Computed values

rev-vdW-DF2 run on CH3C(CH3)O on Al-terminated Al3Ti(110) finished: ΔE_ZPE,ads = 0.03 eV, adsorbate-induced work function change, one adsorbate per 1.4 nm² = -0.21 eV, highest adsorbate normal-mode frequency (harmonic approximation) = 2996 cm⁻¹
r2SCAN run on RuAl (Pm-3m), free-standing 0.75 nm thick (100) film, 5 atomic layers, both faces Al-terminated, with 5.6 H atoms/nm² adsorbed in an ordered layer on the top face finished: vertical distance of hydrogen above the slab's uppermost atom = 1.60 Å, closest contact distance from adsorbed hydrogen to any aluminum atom = 1.60 Å
RPBE//rev-vdW-DF2 run on Cl loss from SiCl4* to give SiCl3* and Cl* on the Si-terminated (112) facet of tetragonal-phase MoSi2 already carrying 12.1 O adatoms per nm², 1.24 nm² cell (remark: the layer has a lower arrangement that the search missed; the surface itself rearranges; may include a further rebuilding of the surface) finished: transition-state level on the energy profile, with the gas-phase reactant as zero = 1.63 eV, transition-state energy relative to that on the clean surface, both referenced to the gas phase = 0.28 eV
r2SCAN ΔSCF on r2SCAN+rVV10 geometries run on InGaZnO4 (amorphous, bare surface), surface Zn atom (bonded to 3 O; 1.7 Å below the adsorbate-free surface's top heavy atom) beside intact adsorbed SiMe3(NHSiMe3), coverage 0.86 per nm² (remark: its lab check passed, but had no case like this; one small patch, and a learned potential made the glass; its calibration, in a metal, may not carry over; a bond of the surface opens) finished: EB(Zn 2p3/2) (adsorbate-free surface E_vac = 0, calibrated to one experimental line) = 1028.03 eV
r2SCAN+rVV10 run on wurtzite CdS (P63mc), N on S's site (remark: the spin is unsure; this charge state isn't settled) finished: on-site magnetic moment of N in the +3 charge state, integrated over the PAW sphere = 0.79 Bohr magnetons, on-site magnetic moment of N in the +2 charge state, integrated over the PAW sphere = 0.35 Bohr magnetons, on-site magnetic moment of N in the 0 charge state, integrated over the PAW sphere = 0.33 Bohr magnetons
HSE06 run on aluminium nitride, antisite aluminum on the nitrogen sublattice, charge +1, spin 3/2, about C3v symmetry, nucleus: N with 4 Al at 1.85 to 1.90 Å, 3.46 Å from the atom with the most spin, mean of 3 alike finished: PAW-sphere p spin population of the atom = 0.023 electrons
r2SCAN ΔSCF on r2SCAN+rVV10 geometries run on Si(100)-(2×1):H with H–Si–Si–H dimers, C atom (in C2H5; bonded to 3 H and C) of reacted C2H4 (turned into C2H5 (with H from the slab, on Si)), coverage 0.85 per nm² (remark: not checked against measurements; other products may be lower) finished: C 1s core-level shift (CLS) from the line of C with bonds to 2 H and to C in gas-phase C2H4 = -1.49 eV, initial-state C 1s binding energy shift with respect to C bound to 2 H and another C in gaseous C2H4 = 0.22 eV, C 1s BE shift due to final-state effects (ref. C bound to 2 H and C in C2H4 vapour) = -1.71 eV
a collision-limit estimate on CCSD(T)//PBE0-D3(BJ) run on the gas-phase reaction GaBr3(SMe2) → GaBr3 + Me2S (remark: not checked against measurements) finished: upper-bound log10 k(p→∞) at 200 °C, with k in s⁻¹ = 6.3, upper-bound log10 k(p→∞) at 300 °C, with k in s⁻¹ = 8.4, upper-bound log10 k(p→∞) at 400 °C, with k in s⁻¹ = 9.9
HSE06-D3//r2SCAN+rVV10 run on thiophene adsorbed on bare anatase TiO2(101), coverage 0.86 per nm², intact (remark: not checked against measurements) finished: adsorbate binding energy Eb (more negative = stronger binding) = -0.85 eV
r2SCAN run on Cl on O's site in amorphous In-Ga-Zn oxide (In:Ga:Zn = 1:4:1), charge -1, as a chloride ion, with two electrons trapped near it, with Cl bonded to Ga at 2.24 Å, Zn at 2.82 Å (remark: a learned potential made the glass) finished: harmonic wavenumber of the highest localised defect vibration (host immobilised) = 296 cm⁻¹, atoms-in-molecules (AIM) charge on that chlorine atom = -0.67 e
rev-vdW-DF2 on r2SCAN+rVV10 geometries run on amorphous SiBCN with 8 at.% H (Si28B24N54C8H10 model), one Kr atom, at one cell's bottleneck, in a ring of 8 Si, 3 B and 11 N atoms, centred 1.94 Å from the nearest atom of the undisturbed glass, closest contact Kr to H 2.37 Å (remark: not checked against measurements; the glass is a bond-switching model) finished: bottleneck energy of the easiest permeation path through the glass, relative to the permeant in vacuum = 2.29 eV
rev-vdW-DF2 run on bare monoclinic WO3(001) substrate, ordered monolayer of the alcohol C4H10O (R-OH → RO* + H*, R = butyl, H* on a surface anion), 1.84 molecules per nm², 1 per cell (remark: this kind of calculation missed its lab check; such tilts were far too large; protons moved, so the layer isn't quite the equation's product) finished: angle between the chain axis and the surface normal = 61 deg
RPBE on rescaled r2SCAN geometries run on cobalt disilicide (Fm-3m), substrate-free layer, 3.07 nm thick, parallel to the (111) plane, 30 atomic layers, both faces Si-terminated and cut 0.77 Å above the next Co layer, with 8.2 O atoms/nm² adsorbed in an ordered layer on the top face, 300 K, current along [10-1] (remark: not checked against measurements) finished: width-normalized ballistic conductance = 29.0 G₀/nm, Sharvin conductance per unit area = 0.724 ×10¹⁵ S/m², bulk-normalized ballistic conductance per area = 0.924, fraction of bulk conductivity at the same constant scattering time = 0.726, G_bal/G_bal,clean along the same crystal direction = 0.987
HSE06 on r2SCAN geometries run on amorphous In-Ga-Zn-O (In:Ga:Zn = 1:1:2), Zn atom (bonded to 4 O; 3.26 Å from the defect) at an O vacancy holding one H (charge +1; as H on metal; the missing O was bonded to 1 Ga and 2 Zn; nearest metals Ga at 1.8 Å, Zn at 2.0 Å, Zn at 2.5 Å, Zn at 3.5 Å and Zn at 3.7 Å) (remark: such values missed their lab check; a learned potential made the glass) finished: ⁶⁷Zn quadrupole coupling C_Q (eQV_zz/h) = 14.7 MHz
ωB97M-V//r2SCAN+rVV10 run on Si0.5Ge0.5(100)-2×1 surface with one hydrogen atom bonded to each end of every dimer, reaction Ge-H* + Ge2H6 → Ge-GeH2(GeH3)* + H2, 1.22 nm² cell (remark: r2SCAN+rVV10 missed its lab check on barriers; a lower path may exist; one random arrangement of the alloy) finished: reaction barrier from the adsorbed state = 2.31 eV, energy of the transition state with respect to the separated reactants = 1.80 eV
r2SCAN run on amorphous In-Ga-Zn oxide (In:Ga:Zn = 3:2:1), Zn atom (bonded to 4 O; 2.67 Å from the defect) at interstitial H (charge -1; as H on metal; nearest metals In at 1.9 Å, In at 1.9 Å, Zn at 2.7 Å, In at 3.2 Å and In at 3.3 Å) (remark: such values missed their lab check; a learned potential made the glass; usually not the lowest form at this charge) finished: ⁶⁷Zn quadrupole coupling C_Q (eQV_zz/h) = 21.8 MHz, asymmetry parameter of the nuclear quadrupole interaction = 0.37
r2SCAN run on amorphous In-Ga-Zn-O (In:Ga:Zn = 4:1:1), O atom (bonded to 3 In; 3.09 Å from the defect) at an O vacancy holding one H (charge +1; as H on metal; the missing O was bonded to 3 In and 1 Zn; nearest metals Zn at 1.9 Å, In at 2.1 Å, In at 2.2 Å, In at 2.4 Å and In at 3.6 Å) (remark: such values missed their lab check; a learned potential made the glass) finished: ¹⁷O C_Q = 4.97 MHz, asymmetry parameter of the nuclear quadrupole interaction = 0.51
B3LYP-D4/C-PCM run on first intermediate in the aqueous cleavage of the Si-N bond of Si(OSiH3)(NH2)2-NHSiH3 (a cluster model of silicon oxynitride) by HF2⁻, 3 further explicit waters, etchant at 1 mol/L, associative path; at this point: adduct finished: length of the Si–N bond to the leaving group = 1.731 Å, length of the new Si-F bond = 1.738 Å, angle θ between the newly formed bond and the bond to the leaving group (LG) = 90 deg
harmonic transition-state theory on rev-vdW-DF2 run on the reaction CH2N* → HCN* + H* on Ni/Si-terminated NiSi(010) (axes b < a < c) (remark: this method missed its lab check on barriers) finished: log10 of the forward rate coefficient in s⁻¹ at 200 °C = 3.8, log10 of the forward rate coefficient in s⁻¹ at 300 °C = 5.5, log10 of the forward rate coefficient in s⁻¹ at 400 °C = 6.7, log10(k_rev/s⁻¹) at 300 °C, per site at unit coverages = 4.9
r2SCAN+rVV10 run on a 4-atom Mo cluster on fluorinated α-Al2O3(0001), with 15.3 bridging F per nm², lowest heaped or upright form finished: minimum Mo–Mo distance within the cluster = 2.08 Å, distance to the nearest surface F atom = 2.65 Å, Bader net charge on the supported cluster (positive = electron-deficient) = 0.11 e, cluster-projected net spin moment, Hirshfeld scheme = 0.0 Bohr magnetons, E_adh, frozen free-cluster reference (positive = bound) = 0.54 eV
HSE06 run on interstitial H in a stack of monoclinic HfO2(010) between TiN(001) electrodes with 7.5 more O per nm², 8.4 Å from the electrode's outer plane at interface 1, in the monoclinic HfO2, 9.4×10¹³ per cm² (remark: one site in one model; only one void was searched; not checked against measurements) finished: E^f at EF of the metal electrode, vs. H2 molecules = 0.96 eV
transition-state theory on rev-vdW-DF2//r2SCAN+rVV10 run on amorphous SiO2 with 4.1×10¹⁴ OH/cm², reaction O-[C5H13O2Si]* + HfCp(NMe2)3 → O-Hf(C5H5)(NMe2)2* + [C5H13O2Si]NMe2 (HfCp(NMe2)3 = (cyclopentadienyl)tris(dimethylamido)hafnium) at a full inhibitor layer of trimethoxy(propyl)silane (bound by Si(nPr)(OMe)3 + H* → SiC5H13O2* + CH4O; 2.8 per nm²), 1.45 nm² cell, gas at 10 Pa (remark: not checked against measurements; from a constrained structure, not a true saddle; one patch of a glass that a learned potential made; the final products' energy is unknown; the slab has a lower form; with estimated vibrations) finished: log10 of the site-normalized net reaction rate in s⁻¹ at 150 °C, with competing channels neglected = -53.7, log10 of the site-normalized net reaction rate in s⁻¹ at 250 °C, with competing channels neglected = -44.4, log10 of the site-normalized net reaction rate in s⁻¹ at 350 °C, with competing channels neglected = -38.1
r2SCAN+rVV10 run on unsupported 8-cation-layer ZrO2 (112) slab cleaved from the tetragonal P42/nmc phase, indexed on a 3.6 × 3.6 × 5.2 Å cell, 1×2 cell, bare (remark: not checked against measurements) finished: E(parent bulk) − E(monoclinic P21/c bulk) = 60.9 meV per cation
LC-ωPBE-D3(BJ)/SMD//B3LYP-D4 run on the aqueous cleavage of the Al-N bond of Al(OH)2(H2O)-NHAl(OH)2(H2O) (a cluster model of AlN) by Cl⁻, 3 further explicit waters, etchant at 1 mol/L, a path on which the metal first binds the new group (remark: this method missed its lab check; in ωB97M-V/SMD it lies below a neighboring minimum, so is no barrier from that side; includes the metal's uptake of water; the metal may hold too few waters; forms with a further bridge, which can be much lower, were left out) finished: Gibbs free energy of the first transition state (Al-Cl bond formation) relative to the separated reactants at 25 °C = 14.5 kJ mol⁻¹
r2SCAN on r2SCAN+rVV10 geometries run on bare W(110), Cl atom (in Cl2MoO; bonded to Mo, and to W of the surface) of the adsorbed product of the step MoO2Cl2 → MoOCl2* + O*, coverage 0.88 per nm² (remark: the product may have lower forms) finished: Bader charge on Cl in the ground state = -0.64 e, net Bader charge of the core-ionized chlorine atom, core-hole charge included = -0.07 e, Bader electron gain ΔN of the adsorbate in response to core ionization (overestimates the transferred charge) = 0.63
r2SCAN+rVV10//rev-vdW-DF2 run on reaction TaCp(CO)4(g) + Si2Cl6(g) + 11/2 H2(g) → TaSi2(s) + 5/2 C2H4(g) + 4 CO(g) + 6 HCl(g) (remark: this method missed its lab check, putting depositions too far uphill) finished: reaction energy (electronic) = 7.12 eV, ΔG at 200 °C with each gas at 1 bar = 3.30 eV, ΔG at 300 °C with each gas at 1 bar = 2.49 eV, ΔG at 400 °C with each gas at 1 bar = 1.70 eV
r2SCAN run on tantalum metal (Im-3m), under a constant hydrostatic tension of 2 GPa, in tension along [100], other stresses relaxed, stress and strain counted from the hydrostatic state finished: deformation enthalpy at 15% elongation = 127.9 meV atom⁻¹, deformation enthalpy at 16.4% elongation = 146.8 meV atom⁻¹, deformation enthalpy at 17.5% elongation = 161.5 meV atom⁻¹, deformation enthalpy at 18.1% elongation = 169.5 meV atom⁻¹, deformation enthalpy at 18.8% elongation = 177.4 meV atom⁻¹, deformation enthalpy at 20% elongation = 192.2 meV atom⁻¹
scalar-relativistic LDA run on Ca + Kr system (two neutral atoms in free space), lowest electronic state found, relative to the separate atoms (remark: not checked against measurements) finished: interaction energy ΔE_int at 1.2 Å = 65.39 eV, interaction energy ΔE_int at 1.3 Å = 46.03 eV, interaction energy ΔE_int at 1.4 Å = 32.46 eV, interaction energy ΔE_int at 1.5 Å = 22.96 eV, interaction energy ΔE_int at 1.6 Å = 16.20 eV, interaction energy ΔE_int at 1.8 Å = 7.943 eV
transition-state theory on r2SCAN+rVV10 run on amorphous Si3N4 with 4.3 NH2 and 4.3 NH per nm², reaction N-H* + MoO2Cl2 → N-MoO2Cl* + HCl at a full inhibitor layer of 2,2,6,6-tetramethyl-3,5-heptanedione (enol) (bound by Hthd + NH2* → C11H19O2* + NH3; 1.7 per nm²), less one molecule per cell,, 1.16 nm² cell, gas at 10 Pa (remark: not checked against measurements; its edge-sharing tetrahedra may be unusually reactive; one patch of a glass that a learned potential made; the reference layer relaxed to a lower form; the slab has a lower form; with estimated vibrations) finished: log10 of the site-normalized net reaction rate in s⁻¹ at 250 °C, with competing channels neglected = 0.2, log10 of the site-normalized net reaction rate in s⁻¹ at 400 °C, with competing channels neglected = 0.1, log10 of the site-normalized net reaction rate in s⁻¹ at 550 °C, with competing channels neglected = 0.1
r2SCAN on r2SCAN+rVV10 geometries run on clean Cu(111), O atom (bonded to C, and to Cu of the surface) of intact adsorbed HCOOH, coverage 1.14 per nm² finished: Bader charge on O in the ground state = -1.21 e, net Bader charge of the core-ionized oxygen atom, core-hole charge included = -0.75 e, Bader electron gain ΔN of the adsorbate in response to core ionization (overestimates the transferred charge) = 0.64
rev-vdW-DF2//r2SCAN+rVV10 run on GaN(000-1) with adsorbed H, reaction Mg(C5H5)2(g) + H* → MgC5H5* + C5H6(g) (exchange with a surface group; the molecule's C atom bonds to the surface group's H atom, and the rest of the molecule stays on the surface) at a surface N atom, H on three top atoms in four, 1.05 nm² cell (remark: not checked against measurements) finished: reactant adsorption energy (negative if bound) = -0.76 eV, reaction energy after desorption of the gaseous product, relative to the separated reactants = -0.02 eV, reaction energy to the adsorbed product state, referenced to the separated reactants, before desorption = 0.35 eV
r2SCAN+rVV10 run on 6-atom Ag nanocluster on adsorbate-free beta-Mo2N(001), unreacted with the surface (remark: this method missed its lab check; the slab's magnetism may be an artefact) finished: energy of the heaped or upright form less the flat-lying form = 0.84 eV